First-principles data

We ran rev-vdW-DF2 on W2Mo2Se3Te5 (space group P3m1) (-2% uniaxial strain along [0001]) and found that its directional harmonic mean hole mass ⟨1/m$_h$*⟩⁻¹ is 1.653 mₑ, its strain energy is 1.734 meV/atom and its σ$_{uniaxial}$ (tensile > 0) is -1.145 GPa.

When Pb$_4$Zn$_4$S$_7$Se (space group Cm, No. 8) is calculated with DFT-LDA, the directional harmonic mean hole mass ⟨1/m$_h$*⟩⁻¹ is 0.582 mₑ.

We ran r²SCAN on tantalum vanadium oxide (Ta$_3$VO$_{10}$) (space group Amm2, No. 38) (+1.6% biaxial strain in the (001) plane) (remark: doubtful) and found that its directional harmonic mean hole mass ⟨1/m$_h$*⟩⁻¹ is 9.224 mₑ.

We ran r²SCAN on In$_4$BP$_5$ (space group Cm, No. 8) (+2% biaxial strain in the (001) plane, other dimensions held) and found that its directional harmonic mean hole mass ⟨1/m$_h$*⟩⁻¹ is 0.154 mₑ, its strain energy is 8.901 meV/atom and its mean biaxial stress (tension positive) is 3.171 GPa.